Calculated properties

At the PBE+D3(BJ) level, HfZrS$_4$ (#12) shows an avg. interlayer spacing of 5.735 Å. According to DFT-LDA, an ultrathin sheet of β-CdH$_2$O$_2$ (thickness of 4 layers) has an ionization potential of 4.41 eV. According to DFT (PBEsol), Be at the Al position (site 2 of 2) in Ga$_4$Al$_2$SbAs$_5$ (#156) (25% Be-doped) (remark: doubtful) has a total spin magnetic moment of the cell of 0.329 μ_B and a largest on-site spin moment of 0.049 μ_B. According to DFT-LDA, In$_3$Ga$_4$As$_7$ (#8) has a calculated E$_{LUMO}$ − E$_{HOMO}$ of 0.000 eV. At the DFT (PBEsol) level, neutral antisite Pb on the Se sublattice (next to 4 Pb and 2 Sn) in SnPbSe$_2$ (#123) (pure-element reservoirs, 32-atom supercell) shows a defect formation enthalpy ΔH$_f$ of 2.42 eV. According to PBE+D3(BJ), an ultrathin sheet of HfSSe (#156) (thickness of 5 layers) has a cleavage energy E$_{cl}$ of 0.45 J/m2. At the PET-OMAD-S (machine-learned potential) level, Cd4S2TeSe (Pm) shows a Hill shear modulus of 15.90 GPa, an E$_{VRH}$ of 43.29 GPa, a highest Γ-point phonon frequency of the simulation cell of 271.2 cm-1, an energy of mixing ΔE$_{mix}$ (reference states: Cd$_2$SSe and Cd$_2$STe, both in space group Pmn21) of 3.780 meV per atom, a Poisson's ratio (Voigt–Reuss–Hill average) of 0.361 and a longitudinal acoustic velocity (polycrystalline average) of 3.681 km/s. At the DFT (PBEsol) level, RuPtO$_4$ (#65) shows an a of 6.361 Å, a b lattice parameter of 6.366 Å and a lattice parameter c of 3.136 Å.